Calculated properties

Formula; Space group; Theory; Bulk modulus [GPa]
Hf2CN; P4/mmm; DFT (PBEsol); 275
ordered Hf₀.₂₅Zr₀.₇₅N; P-6m2, no. 187; r2SCAN meta-GGA; 263